DFT results

Ca₄Nb₂O₉ (001) surface [P2₁/c], outermost layer half a plane of O, subsurface CaO
functional: r2SCAN
energy of occupied surface states above the valence band maximum: 0.83 eV
direction-averaged surface stress (tensile positive): -1.7 N/m

quartz-type BAsO4 [P3121], (10-12) surface, ending in O over O and BAsO4
functional: r2SCAN
energy of occupied surface states above the valence band maximum: 2.08 eV
offset of the empty surface band minimum below the bulk CBM: 0.33 eV
direction-averaged surface stress (tensile positive): 0.1 N/m

Sr₂Bi₂O₅ (101) surface [P2₁/m], outermost layer Bi, subsurface O (out of SrO), 2 O, Bi, Sr (out of SrO), Sr and 2 O
functional: r2SCAN
energy of occupied surface states above the valence band maximum: 0.46 eV
direction-averaged surface stress (tensile positive): 0.1 N/m

monoclinic Li₂Mn(SO₄)₂ (100) surface, outermost layer O (out of SO), subsurface S (out of SO) and O
functional: r2SCAN+U
energy of occupied surface states above the valence band maximum: 0.70 eV
direction-averaged surface stress (tensile positive): -0.4 N/m

SrCuV₂O₇ (100) surface [Pnma], outermost layer O, subsurface O and V
functional: r2SCAN
energy of occupied surface states above the valence band maximum: 0.36 eV
direction-averaged surface stress (tensile positive): 0.9 N/m

ordered Mg₀.₂₅Hg₀.₇₅S (110) surface [P4̄3m], outermost layer half a plane of Hg₂S₂, subsurface MgHgS₂
functional: r2SCAN+rVV10
energy of occupied surface states above the valence band maximum: 0.56 eV
direction-averaged surface stress (tensile positive): 0.2 N/m

pyrite-type SnO2 [Pa-3], (100) surface, ending in O over Sn
functional: r2SCAN
energy of occupied surface states above the valence band maximum: 0.73 eV
direction-averaged surface stress (tensile positive): 1.2 N/m

Ca₃MgSi₂O₈ (101) surface [P2₁/c], outermost layer Ca, subsurface Ca₂O₂
functional: r2SCAN
energy of occupied surface states above the valence band maximum: 0.82 eV
offset of the empty surface band minimum below the bulk CBM: 1.74 eV
direction-averaged surface stress (tensile positive): 0.5 N/m